Simulation summary

gas-phase dissociation TiCpH3 → TiH3 + Cp by r2SCAN-D4//ωB97X-D3(BJ) (remark: not checked against measurements) → D_0 3.97 eV